Computed values

Task: estimate the r2SCAN+rVV10//rev-vdW-DF2 result for Ti(NH)F<sub>3</sub> adsorbed on the N/Ti termination of TiN(100) (remark: the same calculation in rev-vdW-DF2 missed its lab check).
Answer: formation energy relative to Ti(s), HF(g), NH<sub>3</sub>(g) and H<sub>2</sub>(g) -8.14 eV

Q: What does rev-vdW-DF2 give for solid Ti(C5H5)2(CH3Se)2 (CH3Se has SMILES C[Se-]) (crystalline molecular solid of P41212 symmetry, 4 formula units per primitive unit cell)?
A: The mass density is 1.926 g cm⁻³, the lattice constant a is 9.374 Å, the lattice constant c is 14.367 Å and the frequency of the lowest optical mode at the Γ point is 18 cm⁻¹.